Within r²SCAN, Y3Pd6Zn2 (No. 229) is found to have a shear modulus μ of 43 GPa and a modulus of elasticity in tension of 113 GPa.
Within r²SCAN, the (211) surface of barium hexaboride (BaB6) (No. 221) is found to have a surface energy per unit area of 2.22 J m⁻².